perovskite SrTiO3 with 3 Ba for Sr in 4 formula units (lowest arrangement found, (001) film at 0% biaxial strain, space group Pm, pseudocubic axes a ≤ b) was studied in PBEsol (remark: not checked against measurements; for one orientation of the dopants; omits the quantum motion that keeps real SrTiO3 non-polar; includes local shifts around the defects), where its polar displacement parallel to a averaged over titanium sites equals 0.090 Å, its mean Ti polar displacement ⟨ub⟩ equals 0.090 Å and its average polar displacement of Ti along c equals 0.088 Å.
An O atom (bonded to 2 In and 2 Ga; to 2 In and 1 Ga without the defect; 2.93 Å from the defect) at an O vacancy holding one H (charge -1; as H on metal; the missing O was bonded to 1 In, 1 Ga and 1 Zn; nearest metals In at 1.5 Å, Ga at 1.6 Å, Ga at 2.6 Å, Ga at 3.5 Å and Ga at 3.6 Å) in InGaZnO4 (amorphous) was studied in r2SCAN (remark: such values missed their lab check; a learned potential made the glass; the structure isn't a minimum in HSE06; metals trap two of the electrons, and in HSE06 such forms are almost never as stable as charge +1), where its C_Q(¹⁷O) equals 3.22 MHz and its EFG asymmetry parameter η equals 0.09.
a polar o-phase (Pca21) HfO2 (101) film with 12 layers of metal ions and vacuum on both sides (P along c, 1 F⁻ adsorbed on the P+ surface and 1 F substituting for O on the P− surface per 36 Å²) was studied in one-shot HSE06 on r²SCAN+rVV10 orbitals and geometries (remark: not checked against measurements; the k-mesh can miss a band edge), where its ionization potential E_vac − E_VBM at the positively polarized surface equals 7.69 eV, its ionisation energy I of the surface with negative bound charge equals 8.10 eV, its EA of the positively polarized surface equals 2.37 eV, its electron affinity (negative polarization face) equals 2.78 eV and its calculated Eg (counting any surface states) equals 5.32 eV.
An In atom (neighbours O at 2.05, 2.05, 2.23 and 2.32 Å; H at 1.86 Å; nearest metal In at 3.14 Å; 1.86 Å from the defect) at an O vacancy holding two H (charge +2; as one H on metal and a hydroxyl; the missing O was bonded to 4 In; nearest metals In at 2.1 Å, In at 2.2 Å, In at 2.3 Å, In at 2.7 Å and In at 3.6 Å) in a-InGaZnO (In:Ga:Zn = 4:1:1) was studied in r2SCAN (remark: such values missed their lab check, which had only other elements; a learned potential made the glass; includes a lasting rearrangement of the glass), where its C_Q(¹¹⁵In) equals -281 MHz and its EFG asymmetry parameter η equals 0.41.
Within rev-vdW-DF2, the band of the antisymmetric C-H stretch of CH3 bonded to N (mixed with the antisymmetric C-H stretch of CH3 bonded to Si; the higher in wavenumber of 2 such; 2 modes per cell) at the reacting site after the step O-H* + SiMe3(NMe2) → O-SiMe2(NMe2)* + CH4 on SiO2 (amorphous, surface OH: 4.1 nm⁻²) (1.5 nm² per periodic cell) (remark: one small patch, and a learned potential made the glass; the product may have lower forms) is found to have an average length of the bonds undergoing the stretching vibration of 1.100 Å.
a free-standing (100) film of 6 cation layers cut from θ (C2/m) Al2O3 (indexed on a 11.8 × 2.9 × 5.6 Å cell, 2×1 cell, with 2 HCl taken up on each face per 33 Å² cell) was studied in r²SCAN on r²SCAN+rVV10 geometries (remark: not checked against measurements; some molecules are loosely bound and turn easily; sensitive to the arrangement of H), where its abs(E_vac(top face) − E_vac(bottom face)) equals 0.00 eV.
the aqueous cleavage of the Ga-O bond of Ga(OH)F(H2O)-OGa(OH)2(H2O) (a cluster model of Ga2O3) by acid hydrolysis with H3O⁺ (3 further explicit waters, etchant at 1 mol/L, hydrolysis) was studied in ωB97M-V/SMD//B3LYP-D4 (remark: this method missed its lab check; the metal has fewer neighbors than in many solids, so may react far more easily than its film; the metal may hold too few waters; ωB97M-V's barriers on metals are below measured ones; forms with a further bridge, which can be much lower, were left out), where its contribution of the gas-phase electronic energy to Δ‡G at T = 25 °C equals 99.2 kJ/mol, its continuum solvation contribution to ΔG‡ at 25 °C equals -55.3 kJ/mol, its zero-point correction to the Gibbs free energy barrier at 25 °C equals -5.8 kJ/mol, its thermal enthalpy contribution to ΔG‡ at 25 °C equals 0.3 kJ/mol and its −TΔS contribution to ΔG‡ at 25 °C equals -2.1 kJ/mol.
Within HSE06-D3(BJ)//r²SCAN+rVV10, the etch reaction LaF3(s) + HI(g) → LaF2I(g) + HF(g) of bulk LaF3 (space group P-3c1) (remark: only r2SCAN+rVV10 has a lab check's verdict) is found to have a total reaction energy per atom removed of 4.29 eV.
Within HSE06 at r²SCAN's lattice, the Bi(Si)-N(i) complex in diamond cubic Si (space group Fd-3m, no. 227) (charge state +1, Cs symmetry) is found to have a mean bond length d_N–Si from the defect N to its 3 nearest Si atoms (64-atom host supercell, 1×1×1 k-mesh) of 1.731 Å.
an isolated pair of neutral He and Tc atoms (lowest electronic state found, relative to the separate atoms) was studied in scalar-relativistic r²SCAN (remark: not checked against measurements), where its E_int at R = 0.07 Å equals 10161.3 eV, its E_int at R = 0.1 Å equals 5925.3 eV, its E_int at R = 0.125 Å equals 4096.7 eV, its E_int at R = 0.15 Å equals 2967.5 eV, its E_int at R = 0.2 Å equals 1733.2 eV and its E_int at R = 0.25 Å equals 1125.7 eV.
Within PBEsol on r²SCAN geometries, an Al atom dissolved interstitially in amorphous Hf41Si11N48 (starting positions at the largest voids, after relaxation, mean over sites) (remark: not checked against measurements; a learned potential made the glass) is found to have an E_sol (ref. bulk Al) of 0.26 eV.
Within r²SCAN+rVV10//rev-vdW-DF2, dissociation of adsorbed Ru(CH3C(O)CHC(CH2)O) into Ru* and CH3C(O)CHC(CH2)O* on Ru(10-11) (remark: this method puts whole depositions too far uphill) is found to have a reaction energy for separately adsorbed reactants and products of -0.27 eV.